Relaxed structures from a DFT study of interstitial Pd in ScAl7N8 (Cm)

They can include metastable forms and reference structures, such as a clean host or a free molecule. Learned potentials proposed many of the starting structures, and made any amorphous part.

A periodic cell (Al56N64PdSc8, charge -1, atomic moments summing to 0.5 μB), relaxed in r2SCAN with forces of up to 0.11 eV/Å left:
129
Lattice="-10.0372 -6.3218 -0.0035 10.0372 -6.3218 0.0035 0.0141 -6.3218 10.9645" pbc="T T T"
Sc -5.025 -9.471 0.008
Al 0.028 -9.483 0.017
N 1.993 -9.48 0.011
Sc 4.992 -9.479 0.003
Sc -10.027 -6.322 -0.002
N -7.956 -6.325 -0.003
Al -4.985 -6.319 0.027
N -3.043 -6.311 0.026
Al 5.047 -6.316 0.036
N 6.984 -6.336 0.038
N -2.976 -3.16 0.015
Al 0.019 -3.159 0.04
N 1.975 -3.156 0.037
Al -2.489 -11.052 0.934
Al 2.557 -11.088 0.923
Al -7.465 -7.882 0.946
Al -2.486 -7.914 0.93
Al 2.551 -7.866 0.919
Al 2.569 -4.748 0.945
N -0.61 -10.968 0.961
N -0.609 -7.998 0.958
Al 7.561 -7.918 0.959
N -5.589 -7.797 1.006
N 4.428 -7.796 0.991
N -5.604 -4.836 0.994
N 4.447 -4.831 1
Al -2.481 -4.726 0.953
N -0.596 -4.655 0.973
N -0.591 -1.66 0.976
Al -0.023 -11.071 2.714
N 1.87 -11.091 2.702
Al -9.949 -7.905 2.715
N -8.052 -7.891 2.748
N -3.079 -7.881 2.748
Al -0.027 -7.891 2.711
N 1.863 -7.861 2.694
Al 0.084 -4.725 2.712
N 1.979 -4.732 2.742
Al -4.994 -11.09 2.772
N -3.08 -11.085 2.751
Al 5.026 -11.042 2.772
Al -4.991 -7.862 2.774
Al 5.032 -7.898 2.765
N 6.95 -7.915 2.769
N -3.094 -4.728 2.765
N -0.485 -3.154 3.439
N -0.63 -9.48 3.507
Al 2.386 -9.475 3.458
N 4.257 -9.461 3.533
N -0.523 -12.653 3.64
Al -2.526 -9.484 3.629
Al 7.671 -9.486 3.602
N -5.627 -6.288 3.59
Al -2.44 -6.309 3.644
N -0.537 -6.303 3.624
Al 2.511 -6.316 3.639
N 4.395 -6.338 3.582
Al -2.434 -12.658 3.655
Al 2.522 -12.63 3.651
Al -7.461 -9.476 3.667
N -5.528 -9.475 3.66
Sc -0.029 -9.49 5.443
N 2.073 -9.452 5.421
N 7.8 -9.516 5.431
Al 3.989 -9.312 5.414
N 1.9 -6.269 5.441
N -2.845 -12.609 5.474
Al 0.018 -12.639 5.499
N 1.95 -12.641 5.479
Sc 5.094 -12.5 5.528
N -7.959 -9.471 5.477
Al -4.983 -9.479 5.509
N -2.998 -9.489 5.494
Sc 9.935 -9.48 5.486
Sc 5.087 -6.472 5.518
N -2.838 -6.389 5.473
Al 0.011 -6.319 5.469
Pd 5.965 -9.773 6.19
Al -2.371 -14.192 6.406
Al 2.564 -14.234 6.405
Al 7.776 -11.203 6.449
Al -2.447 -11.073 6.425
Al -7.472 -11.041 6.395
N -5.564 -11.004 6.432
N -5.564 -7.938 6.437
Al -2.438 -7.924 6.428
N -0.48 -14.064 6.522
N -0.543 -11.126 6.48
Al 2.384 -11.115 6.484
N 4.207 -10.932 6.544
N -0.521 -7.839 6.48
Al 2.255 -7.755 6.52
N -0.428 -4.912 6.538
N 4.048 -7.839 6.591
Al 0.078 -14.191 8.248
N 1.988 -14.201 8.247
N -8.038 -11.088 8.248
Al -4.986 -11.064 8.204
N -3.068 -11.055 8.236
Al 5.039 -7.96 8.179
Al -4.977 -7.911 8.208
N -3.058 -7.925 8.239
N -3.055 -14.232 8.256
Al -9.938 -11.102 8.265
Al -0.011 -11.079 8.265
N 1.879 -11.075 8.29
N 6.996 -11.083 8.288
Al 5.044 -11.021 8.255
Al -0.037 -7.895 8.289
N 1.832 -7.879 8.339
N -0.634 -12.646 9.049
N -5.61 -9.482 9.012
Al -2.41 -15.807 9.134
N -0.482 -15.807 9.14
Al 2.546 -15.804 9.113
Al -7.421 -12.652 9.148
Al -2.516 -12.652 9.135
Al 2.596 -12.638 9.146
N 4.512 -12.636 9.148
Al 2.485 -9.474 9.144
N 4.364 -9.477 9.062
N -0.64 -6.32 9.061
N -5.513 -12.658 9.15
Al 7.527 -12.657 9.162
Al -2.466 -9.496 9.158
N -0.564 -9.495 9.173
N -2.945 -15.804 10.957
Sc 0.009 -12.642 10.961
N 2.085 -12.627 10.957

A periodic cell (Al56N64PdSc8, charge +1, atomic moments summing to 0.8 μB), relaxed in r2SCAN with forces of up to 0.10 eV/Å left:
129
Lattice="-10.0372 -6.3218 -0.0035 10.0372 -6.3218 0.0035 0.0141 -6.3218 10.9645" pbc="T T T"
N -2.923 -9.474 0.011
Al 0.038 -9.495 0.007
Sc -5.008 -9.436 0.012
N -2.333 -6.355 -0.001
Sc -0.085 -6.34 0.003
Al 5.04 -6.323 0.022
N 7.014 -6.31 0.011
Sc -4.991 -3.233 0.031
Al -2.463 -11.052 0.946
Al 2.54 -7.878 0.933
Al 7.581 -7.884 0.944
Pd -4.098 -6.004 0.879
Al 2.537 -4.77 0.935
Al -2.21 -4.591 0.935
N -0.554 -10.988 0.99
Al 2.351 -10.983 1.031
N -0.449 -8.071 1.042
Al -7.625 -7.986 1.016
Al -2.298 -7.984 0.975
N -5.745 -7.805 1.012
N 4.445 -7.841 0.966
N 4.439 -4.814 0.969
N -0.395 -4.573 1.018
N -0.554 -1.652 0.982
N -5.84 -4.81 1.082
Al -4.99 -11.071 2.732
N -3.078 -7.897 2.747
Al 5.045 -7.876 2.737
N 6.956 -7.881 2.749
N -3.082 -4.75 2.723
N -3.077 -11.073 2.754
Al 4.971 -11.055 2.833
Al -0.031 -11.043 2.787
N 1.864 -11.041 2.825
N -8.152 -7.918 2.798
Al -5.005 -7.866 2.761
Al 0.082 -7.933 2.783
N 1.979 -7.915 2.773
Al 10.021 -7.917 2.776
Al 0.093 -4.709 2.781
N 1.984 -4.718 2.776
N 4.41 -6.314 3.538
N -0.653 -3.169 3.548
N -0.649 -9.472 3.568
Al 7.511 -9.461 3.648
N -5.683 -6.32 3.584
N -0.507 -6.316 3.65
Al 2.532 -6.317 3.645
Al -2.461 -12.64 3.667
N -0.55 -12.647 3.68
Al 2.47 -12.643 3.675
Al -7.444 -9.48 3.671
N -5.533 -9.468 3.658
Al -2.525 -9.485 3.659
Al 2.569 -9.471 3.685
N 4.486 -9.461 3.686
Al -2.422 -6.33 3.651
N -2.967 -12.641 5.488
Al 0.018 -12.644 5.525
N 1.974 -12.644 5.52
Sc 5.012 -12.647 5.514
N -7.97 -9.468 5.471
Al -4.984 -9.478 5.514
N -3.045 -9.487 5.507
Sc -0.012 -9.483 5.488
N 2.062 -9.487 5.486
Al 5.05 -9.472 5.529
N 6.992 -9.473 5.496
Sc 10.031 -9.476 5.476
N -2.961 -6.317 5.461
Al 0.028 -6.315 5.502
N 1.99 -6.316 5.497
Sc 5.004 -6.314 5.484
Al -2.474 -14.203 6.43
Al 2.561 -14.237 6.435
Al -2.475 -11.079 6.435
Al 7.555 -11.072 6.415
Al -7.489 -11.027 6.397
Al 2.559 -11.048 6.431
Al -2.482 -7.885 6.414
Al 2.548 -7.926 6.402
N -0.606 -7.799 6.447
N -0.606 -4.828 6.444
N -0.592 -14.14 6.467
N -0.593 -11.15 6.467
N -5.609 -10.958 6.47
N 4.441 -10.961 6.479
N -5.596 -8.002 6.488
N 4.428 -7.991 6.473
Al -4.998 -14.228 8.224
N -3.09 -14.214 8.249
Al 0.073 -14.215 8.209
N 1.97 -14.222 8.237
Al 0.076 -11.072 8.207
N 1.972 -11.067 8.234
N -8.157 -11.025 8.184
Al -4.996 -11.05 8.228
Al 5.051 -11.037 8.241
N 6.963 -11.035 8.235
Al 10.019 -11.05 8.202
Al -4.986 -7.927 8.25
N -3.073 -7.916 8.234
Al -0.014 -7.9 8.198
N 1.884 -7.928 8.188
N -3.085 -11.071 8.258
Al -7.632 -12.637 8.926
N -5.72 -12.639 9.031
N -0.519 -12.642 8.958
N 4.408 -9.463 9.047
N -0.618 -6.315 9.003
Al -2.441 -15.787 9.139
N -0.53 -15.79 9.139
Al 2.523 -15.802 9.122
Al -2.391 -12.649 9.086
Al 2.575 -12.644 9.147
N 4.504 -12.64 9.143
Al 7.522 -12.635 9.113
N -5.627 -9.5 9.067
Al -2.43 -9.485 9.126
N -0.516 -9.488 9.129
Al 2.526 -9.482 9.107
Al -6.04 -12.646 10.85
N -7.922 -12.648 10.911
Sc -0.009 -6.319 10.932
N 1.975 -15.798 10.962
N 2.064 -12.647 10.962
N -2.879 -9.45 10.959
Al 0.087 -9.452 10.954
N 2.001 -9.484 10.953

A periodic cell (Al28N32PdSc4, charge +1, atomic moments summing to 0.8 μB), relaxed in r2SCAN with forces of up to 0.20 eV/Å left:
65
Lattice="-5.0116 6.3218 5.4805 5.0116 6.3218 -5.4805 -5.0257 6.3218 -5.484" pbc="T T T"
Al 0.028 11.079 -8.142
N -0.649 9.519 -7.403
Al -2.521 9.536 -7.344
Al -2.446 12.678 -7.335
N -0.539 12.687 -7.308
N -2.943 6.339 -5.473
Sc 4.904 6.37 -5.474
Sc 0.017 9.443 -5.479
N 2.128 9.492 -5.459
Al -4.959 9.572 -5.472
N -3.047 9.565 -5.508
Sc -5.003 12.682 -5.497
N -2.933 12.665 -5.509
Al -4.992 15.792 -5.499
N -3.084 15.761 -5.499
Al -1.073 6.273 -5.353
N 2.727 6.369 -5.433
Al -2.443 11.109 -4.584
Al -2.451 14.22 -4.587
Al -2.684 8.038 -4.472
Al 2.752 8.008 -4.477
N -5.593 11.031 -4.502
N -0.566 11.156 -4.54
N -5.617 14.34 -4.524
N -5.419 17.266 -4.456
N -0.768 7.85 -4.44
N -5.397 8.113 -4.435
N 1.937 4.797 -2.772
Al 0.03 7.898 -2.751
N 1.956 7.921 -2.756
Al 0.089 11.045 -2.803
N -3.043 11.086 -2.754
Al -5.054 14.303 -2.776
Al 0.011 4.791 -2.746
Al -4.962 7.978 -2.651
Al -5 11.092 -2.741
N -3.05 14.234 -2.727
N -3.109 4.736 -2.622
N -3.083 7.96 -2.643
Al -2.215 12.611 -1.993
N -0.385 12.664 -2.048
N -0.611 6.347 -1.942
N -5.637 9.548 -1.896
Al -7.678 12.69 -1.949
N -5.761 12.688 -1.9
Al -2.408 3.175 -1.797
N -0.505 3.187 -1.819
Al -2.493 6.351 -1.818
Al -7.517 9.503 -1.845
Al -2.412 9.529 -1.819
N -0.508 9.51 -1.849
Pd -4.094 13.149 -0.688
Al -4.975 6.351 0.015
N -3.029 6.36 0.022
Sc -4.988 9.582 0.022
N -2.897 9.568 0.001
Al -2.441 4.768 0.925
N -5.59 7.863 0.942
Al -2.46 7.964 0.907
Al -7.743 10.95 1.033
Al -2.296 11.055 0.975
N -5.841 11.084 1.075
N -3.055 4.735 2.715
Al -4.947 7.973 2.685
N -3.078 7.986 2.699

A periodic cell (Al56N64PdSc8, charge +1, atomic moments summing to 0.8 μB), relaxed in r2SCAN:
129
Lattice="-10.0372 -6.3218 -0.0035 10.0372 -6.3218 0.0035 0.0141 -6.3218 10.9645" pbc="T T T"
N -2.96 -9.482 0.012
Al 0.028 -9.478 0.027
N 1.97 -9.495 0.026
N -7.989 -6.331 -0.001
Al -4.993 -6.324 0.035
N -3.037 -6.321 0.029
Sc -0.01 -6.319 0.001
Al 5.034 -6.327 0.029
N 6.996 -6.326 0.026
Sc 10.017 -6.328 0.003
N -2.954 -3.166 0.005
Al 0.025 -3.164 0.032
N 1.965 -3.168 0.018
Sc 5.006 -3.17 0.003
Al 2.55 -11.089 0.924
Al -2.488 -11.044 0.932
Al -7.49 -7.906 0.918
Al -2.451 -7.919 0.942
Al 2.531 -7.891 0.94
Al 7.562 -7.926 0.939
Al 2.531 -4.763 0.939
Al -2.45 -4.727 0.945
N -0.605 -10.963 0.97
N -0.571 -7.994 0.99
N -5.609 -7.82 0.978
N 4.411 -7.813 0.981
N -5.611 -4.832 0.985
N 4.409 -4.842 0.982
N -0.572 -4.647 0.999
N -0.592 -1.678 0.995
N -3.139 -11.042 2.733
Al -0.025 -11.005 2.708
Al -10.014 -7.917 2.744
N -8.084 -7.917 2.743
Al -4.913 -7.921 2.709
N -3.034 -7.904 2.742
Al 5.008 -7.905 2.732
N 6.91 -7.919 2.737
Al -4.92 -4.737 2.716
N -3.036 -4.738 2.746
Al 4.999 -4.745 2.735
N 1.949 -11.089 2.771
Al 0.025 -7.907 2.756
N 1.939 -7.927 2.761
Al 0.027 -4.719 2.763
N 1.941 -4.729 2.763
Al 2.784 -12.718 3.514
Al -2.613 -12.637 3.532
N -5.444 -6.333 3.462
N 4.399 -6.327 3.548
N -0.734 -12.636 3.578
Al -2.51 -9.477 3.638
N -0.631 -9.469 3.557
Al 7.538 -9.483 3.643
Al 2.5 -6.327 3.644
N -0.615 -3.142 3.57
Al -7.461 -9.484 3.659
N -5.549 -9.473 3.655
Al 2.584 -9.487 3.668
N 4.49 -9.498 3.655
Al -2.455 -6.322 3.666
N -0.525 -6.316 3.667
Pd 0.915 -12.113 4.795
Sc 0.01 -15.783 5.504
N -2.907 -12.666 5.502
N 2.688 -12.638 5.54
Sc 4.936 -12.635 5.505
N -7.946 -9.466 5.493
Al -4.988 -9.484 5.495
N -3.059 -9.467 5.478
Sc 0.012 -9.524 5.493
N 2.112 -9.482 5.503
Al 5.051 -9.48 5.494
N 6.97 -9.528 5.475
N -2.971 -6.333 5.482
Al 0.027 -6.329 5.509
N 2.003 -6.319 5.504
Sc 5.003 -6.319 5.484
Al -1.037 -12.739 5.625
Al 7.556 -11.106 6.427
Al -7.484 -11.047 6.433
Al -2.477 -7.876 6.424
Al 2.561 -7.905 6.44
Al -2.661 -14.387 6.538
Al 2.668 -14.271 6.471
N -0.735 -11.148 6.531
N -5.584 -10.979 6.474
Al -2.616 -10.955 6.509
Al 2.716 -11 6.491
N 4.568 -10.9 6.533
N -5.503 -8.049 6.515
N 4.467 -7.982 6.481
N -0.578 -7.834 6.458
N -0.581 -4.83 6.459
N -0.788 -14.246 6.57
Al 0.016 -14.215 8.248
N 1.924 -14.211 8.225
N -8.097 -11.078 8.238
Al 0.027 -11.103 8.241
N 1.934 -11.083 8.224
Al 0.032 -7.897 8.223
N 1.944 -7.894 8.243
Al 0.028 -4.763 8.226
N -3.152 -14.262 8.319
N 7 -11.051 8.267
Al -5.035 -11.041 8.263
N -3.132 -11.043 8.294
Al 5.103 -11.035 8.275
Al -4.947 -7.93 8.259
N -3.047 -7.925 8.256
Al 4.991 -7.926 8.278
N -0.645 -12.655 9.033
N -5.666 -9.474 9.045
N -0.608 -6.332 9.025
Al 2.493 -15.802 9.13
Al -2.531 -12.652 9.144
Al 7.549 -12.651 9.136
Al -7.472 -12.646 9.142
Al 2.59 -12.648 9.128
N 4.51 -12.646 9.145
N -0.511 -9.497 9.147
Al 2.492 -9.494 9.134
N 4.367 -9.496 9.054
Al -2.425 -15.819 9.175
N -0.514 -15.811 9.159
N -5.563 -12.641 9.161
Al -2.424 -9.482 9.162
Sc 5.023 -15.806 10.964
N 2.069 -12.65 10.951

A periodic cell (Al28N32PdSc4, charge +3, atomic moments summing to 0.8 μB), relaxed in r2SCAN with forces of up to 0.13 eV/Å left:
65
Lattice="-5.0116 6.3218 5.4805 5.0116 6.3218 -5.4805 -5.0257 6.3218 -5.484" pbc="T T T"
Al -0.118 11.165 -8.058
N -0.632 9.482 -7.368
Al -2.532 9.482 -7.262
Al -2.463 12.695 -7.267
N -0.549 12.719 -7.237
N -2.93 6.299 -5.458
N 2.012 6.351 -5.469
N 2.083 9.482 -5.464
Sc -5 12.672 -5.462
N -2.93 12.666 -5.459
Al 0.078 6.347 -5.424
Al -4.972 9.483 -5.423
N -3.029 9.483 -5.433
Sc 0.016 9.482 -5.417
N -2.525 15.804 -5.44
Al -2.462 7.88 -4.551
Al -2.462 11.085 -4.551
Al -2.25 14.13 -4.555
N -0.586 7.8 -4.487
Al 2.572 7.93 -4.518
N -5.593 7.97 -4.504
N -5.593 10.995 -4.503
N -0.586 11.164 -4.488
N -5.665 14.344 -4.432
N -5.663 17.263 -4.432
Pd -4.189 15.803 -3.939
N -3.102 4.678 -2.774
Al -4.99 7.916 -2.755
N -3.103 7.871 -2.757
Al -4.99 11.049 -2.755
N -3.103 11.094 -2.757
N -3.101 14.288 -2.775
Al 0.074 4.763 -2.655
Al 0.023 7.88 -2.734
N 1.931 7.904 -2.71
Al 0.022 11.084 -2.734
N 1.973 4.771 -2.645
Al -5.13 14.122 -2.578
N -5.583 9.482 -1.979
Al -2.572 9.483 -1.998
N -0.632 6.321 -1.909
Al -7.48 9.483 -1.86
N -0.638 9.482 -1.91
N -0.632 12.644 -1.909
Al -2.37 3.161 -1.753
N -0.489 3.16 -1.795
Al -2.497 6.348 -1.832
Al -7.474 12.591 -1.785
N -5.56 12.567 -1.756
Al -2.497 12.617 -1.832
Al -0.92 9.482 -0.118
N -3.001 6.292 0.012
Sc -5.06 9.483 -0.017
N -2.845 9.483 -0.026
Sc -10.012 12.615 0.018
Al -4.934 6.296 0.056
Al -7.262 11.155 0.925
Al -2.44 4.713 0.962
N -5.406 7.781 1.041
Al -2.631 7.849 1.018
Al -2.631 11.116 1.018
N -5.406 11.184 1.042
N -3.081 4.74 2.771
Al -4.937 7.88 2.825
N -3.038 7.872 2.836

A periodic cell (Al56N64PdSc8, charge +3, atomic moments summing to 0.8 μB), relaxed in r2SCAN with forces of up to 0.12 eV/Å left:
129
Lattice="-10.0372 -6.3218 -0.0035 10.0372 -6.3218 0.0035 0.0141 -6.3218 10.9645" pbc="T T T"
N -2.969 -9.483 -0.002
Al 0.024 -9.483 0.019
N 1.988 -9.483 0.009
Sc -10.01 -6.332 0.001
Al -4.955 -6.298 -0.001
N -3.008 -6.312 0.015
Sc 0.028 -6.313 0.004
Al 5.083 -6.346 0.002
N 7.029 -6.333 0.018
N 2.434 -3.161 0.017
Al 2.569 -11.053 0.932
Al -2.475 -11.035 0.943
Al -2.475 -7.931 0.943
Al 2.57 -7.913 0.932
Al -7.306 -7.798 0.885
Al 2.733 -4.846 0.888
N -0.582 -10.989 0.974
N -0.582 -7.977 0.974
N -5.482 -7.758 0.997
N 4.475 -7.836 0.978
Al 7.445 -7.844 1.025
N 4.557 -4.886 1
N -5.562 -4.808 0.975
Al -2.593 -4.8 1.022
N -0.634 -4.628 1.046
N -0.633 -1.696 1.046
Pd 0.816 -3.163 1.542
Al 0.023 -11.015 2.736
N 1.933 -11.048 2.739
N -8.149 -7.966 2.685
Al 0.023 -7.951 2.736
N 1.933 -7.918 2.738
N 1.889 -4.677 2.686
Al -4.953 -11.083 2.759
N -3.067 -11.07 2.765
Al 5.004 -11.084 2.768
Al -4.953 -7.883 2.76
N -3.067 -7.895 2.765
Al 5.004 -7.881 2.768
N 6.93 -7.873 2.809
N -3.108 -4.77 2.806
Al -0.123 -14.123 2.912
Al -0.125 -4.843 2.912
N -0.628 -9.483 3.544
N -5.689 -6.342 3.53
N 4.348 -6.301 3.533
Al 2.484 -12.61 3.643
Al -2.504 -9.483 3.65
Al 2.484 -6.356 3.643
N -0.682 -3.161 3.587
Al -2.484 -12.6 3.701
N -0.566 -12.566 3.718
Al -7.41 -9.482 3.711
N -5.536 -9.483 3.653
Al 2.566 -9.483 3.665
N 4.486 -9.482 3.673
Al 7.445 -9.483 3.698
Al -2.484 -6.365 3.701
N -0.567 -6.4 3.718
Sc -0.025 -15.804 5.541
N -2.988 -12.648 5.494
N 1.964 -12.649 5.481
Sc 4.978 -12.644 5.482
N -7.997 -9.483 5.473
Al -4.981 -9.483 5.516
N -3.036 -9.482 5.499
Sc -0.024 -9.483 5.483
N 2.048 -9.483 5.477
Al 5.027 -9.482 5.534
N 6.985 -9.482 5.532
N -2.988 -6.317 5.494
N 1.964 -6.316 5.481
Sc 4.978 -6.321 5.482
Al 0.021 -12.623 5.556
Al 0.021 -6.342 5.556
Al -2.484 -14.203 6.444
Al 2.537 -14.237 6.426
Al -2.484 -11.088 6.411
Al 7.554 -11.083 6.447
Al -7.501 -11.05 6.423
Al 2.54 -11.043 6.425
Al -2.484 -7.877 6.411
Al 2.54 -7.922 6.425
N -0.597 -14.118 6.487
N -0.604 -11.149 6.484
N -5.627 -10.967 6.454
N 4.419 -10.977 6.474
N -5.626 -7.998 6.454
N 4.419 -7.988 6.475
N -0.605 -7.816 6.484
N -0.596 -4.846 6.486
Al -4.973 -14.235 8.221
N -3.072 -14.232 8.249
Al 0.029 -14.205 8.246
N 1.939 -14.208 8.235
Al 5.013 -14.224 8.21
Al -10.008 -11.083 8.243
N -8.098 -11.08 8.232
Al -5.025 -11.064 8.207
N -3.123 -11.084 8.207
Al 0.028 -11.089 8.223
N 1.927 -11.07 8.239
Al 5.064 -11.052 8.224
N -3.123 -7.882 8.208
Al 0.028 -7.877 8.223
N 1.927 -7.896 8.24
N 6.965 -11.055 8.252
Al -2.559 -9.483 8.941
N -5.632 -9.483 9.02
N -0.632 -9.483 9.047
N 4.43 -9.483 9
Al -2.438 -15.805 9.141
N -0.518 -15.805 9.147
Al 2.508 -15.805 9.116
Al -7.451 -12.645 9.117
N -5.539 -12.648 9.142
Al -2.498 -12.648 9.115
N -0.615 -12.633 9.056
Al 2.587 -12.642 9.121
N 4.498 -12.639 9.145
Al 7.539 -12.64 9.117
Al 2.553 -9.483 9.079
N -0.615 -6.333 9.056
Al -0.892 -9.484 10.834
Sc -4.974 -9.483 10.925
N -2.804 -9.483 10.939
N 2.109 -12.661 10.957
N -7.929 -12.626 10.954
Sc 4.997 -9.483 10.955

A periodic cell (Al28N32PdSc4, charge +3, atomic moments summing to 0.9 μB), relaxed in r2SCAN with forces of up to 0.21 eV/Å left:
65
Lattice="-5.0116 6.3218 5.4805 5.0116 6.3218 -5.4805 -5.0257 6.3218 -5.484" pbc="T T T"
Al 0.003 11.046 -8.223
Al -2.574 12.647 -7.463
N -0.645 9.497 -7.394
N -0.653 12.634 -7.38
Al -2.511 9.522 -7.288
Al -2.525 15.77 -7.31
Al -0.923 12.593 -5.578
N -2.979 6.31 -5.459
N 2.011 6.317 -5.473
N -3.06 9.433 -5.461
Sc -0.004 9.467 -5.469
N 2.069 9.489 -5.453
Sc -5.029 12.645 -5.471
N -2.859 12.633 -5.494
N -3.028 15.821 -5.464
Al 0.038 6.31 -5.429
Al -4.977 9.45 -5.427
Al -4.965 15.816 -5.415
N -0.603 7.797 -4.486
Al -2.483 7.859 -4.511
Al 2.541 7.911 -4.549
N -5.62 7.977 -4.499
Al -2.65 10.965 -4.461
Al -2.603 14.275 -4.469
N -5.62 17.292 -4.501
N -5.459 10.946 -4.447
N -0.741 11.075 -4.446
N -5.471 14.334 -4.438
N 1.883 7.917 -2.751
N -3.107 4.741 -2.705
N 1.89 4.729 -2.741
Al -0.006 4.771 -2.732
Al -5.017 7.907 -2.739
N -3.114 7.895 -2.696
Al -0.014 7.855 -2.733
Al -4.977 11.04 -2.66
Al -4.971 14.25 -2.661
N -3.067 14.252 -2.665
Al -0.115 10.874 -2.638
N -3.078 11.02 -2.643
N -0.557 12.636 -2.035
N -0.638 6.313 -1.911
N -5.675 9.473 -1.93
Al -2.482 3.206 -1.785
N -0.575 3.242 -1.753
Al -2.536 6.316 -1.815
Al -2.485 9.421 -1.768
N -5.53 12.644 -1.794
Al -2.528 12.64 -1.841
N -0.571 9.383 -1.74
Al -7.413 12.66 -1.745
Sc -5.02 9.462 0
N -2.952 9.464 0.041
Sc -0.008 12.633 0.006
N -2.707 6.323 0.121
Al -2.282 4.635 0.937
Al -2.474 11.044 0.94
N -5.652 7.788 1.027
Al -2.298 8.003 0.975
Al -7.484 11.09 0.967
N -5.604 11.134 0.99
Pd -4.216 6.298 1.599
N -3.102 4.781 2.718
N -3.069 7.912 2.78
Al -5.056 8.073 2.87

A periodic cell (Al28N32PdSc4, charge +3, atomic moments summing to 0.8 μB), relaxed in r2SCAN with forces of up to 0.20 eV/Å left:
65
Lattice="-5.0116 6.3218 5.4805 5.0116 6.3218 -5.4805 -5.0257 6.3218 -5.484" pbc="T T T"
Al 0.022 11.022 -8.21
N -0.637 9.496 -7.378
Al -2.604 12.667 -7.405
Al -2.564 15.834 -7.362
Al -2.513 9.468 -7.298
N -0.583 12.662 -7.307
N -3.005 6.329 -5.486
N -3.11 9.425 -5.465
Sc 0.012 9.504 -5.461
N 2.084 9.501 -5.488
N -2.858 12.621 -5.473
Al -4.94 15.84 -5.452
N -2.974 15.857 -5.471
Al 0.01 6.376 -5.444
Al -0.937 12.504 -5.401
Al -2.495 7.867 -4.575
Al 2.517 7.912 -4.585
N -5.654 7.98 -4.581
N -0.63 7.848 -4.478
N -5.522 10.937 -4.484
Al -2.617 14.286 -4.5
N -5.647 17.273 -4.49
Al -2.647 10.917 -4.445
N -0.758 11.043 -4.416
N -5.433 14.367 -4.448
Al -5.12 7.992 -2.875
N 1.932 7.927 -2.766
N -3.085 4.735 -2.709
Al 0.067 4.745 -2.739
N 1.956 4.728 -2.733
Al 0.037 7.928 -2.749
Al -5.004 11.075 -2.704
Al 0.017 11.088 -2.736
N -3.057 14.243 -2.692
Al -4.957 14.259 -2.664
N -3.117 7.874 -2.629
N -3.121 11.028 -2.647
N -0.466 6.331 -1.962
N -5.698 9.505 -1.97
N -0.634 12.656 -1.981
N -0.517 3.161 -1.881
Al -2.309 6.229 -1.88
Al -2.424 3.165 -1.822
Al -2.404 9.508 -1.801
N -0.51 9.493 -1.787
Al -7.471 12.642 -1.821
Al -2.509 12.642 -1.835
N -5.555 12.657 -1.805
Pd -4.177 7.594 -0.718
Al -0.001 3.135 -0.036
N -2.507 6.323 0.027
Sc -0.035 6.328 0.019
N -3.037 9.352 0.009
Sc -5.277 9.662 0.023
N -3.055 12.617 0.016
Sc -0.046 12.618 -0.039
N -5.596 7.796 0.934
Al -2.495 11.032 0.949
Al -2.395 4.693 0.968
Al -7.528 11.147 0.971
N -5.655 11.277 1.043
Al -2.265 7.925 1.058
N -3.092 4.771 2.731
Al -4.938 7.875 2.732
N -3.041 7.887 2.76

A periodic cell (Al28N32PdSc4), relaxed in r2SCAN with forces of up to 0.18 eV/Å left:
65
Lattice="-5.0116 6.3218 5.4805 5.0116 6.3218 -5.4805 -5.0257 6.3218 -5.484" pbc="T T T"
Al -0.005 11.011 -8.216
N -0.619 9.45 -7.401
Al -2.508 9.447 -7.293
Al -2.419 12.632 -7.302
N -0.516 12.618 -7.31
Pd -4.106 15.517 -6.13
Al 0.026 6.339 -5.49
N -3.033 9.441 -5.457
Sc 0.028 9.442 -5.475
Al -4.977 9.452 -5.486
N 2.1 9.45 -5.524
Al 0.033 12.545 -5.48
N -2.881 12.635 -5.474
Sc -4.984 12.767 -5.483
Sc -4.986 18.787 -5.471
Al -2.461 7.839 -4.568
N -5.556 7.907 -4.592
Al 2.602 7.877 -4.619
N -5.554 10.998 -4.59
Al -2.453 11.039 -4.566
N -0.59 7.787 -4.505
N -0.581 11.092 -4.495
Al -2.282 14.134 -4.509
N -5.897 14.211 -4.364
N -5.913 17.374 -4.354
N -3.084 4.691 -2.783
Al -4.961 7.829 -2.824
N -3.09 7.83 -2.779
Al 0.029 7.844 -2.751
N 2.011 7.845 -2.812
Al -4.95 11.069 -2.827
N -3.079 11.054 -2.776
N -3.078 14.192 -2.776
Al 0.037 11.022 -2.736
Al -5.013 14.212 -2.739
Al 0.024 4.736 -2.643
N 1.89 4.734 -2.6
N -5.438 9.451 -2.084
Al -7.281 9.471 -2.037
Al -2.453 3.122 -1.873
Al -2.516 6.278 -1.864
N -0.642 6.308 -1.911
Al -2.607 9.439 -1.94
N -0.719 9.438 -1.92
Al -2.508 12.607 -1.86
N -0.63 12.563 -1.901
N -0.551 3.118 -1.836
Al -7.433 12.583 -1.824
N -5.529 12.601 -1.839
N -3.075 6.228 -0.044
N -7.277 9.442 0.046
Sc -5.146 9.439 -0.023
N -2.947 9.455 0.01
N -7.902 12.557 0.003
N -3.083 12.675 -0.048
Al -1.076 9.486 0.237
Al -2.409 4.701 0.863
N -5.385 7.694 1.043
Al -2.745 7.739 1.033
Al -7.3 11.064 0.964
N -5.386 11.186 1.035
Al -2.767 11.173 1.04
N -3.012 4.732 2.674
Al -4.981 7.821 2.839
N -3.115 7.837 2.875
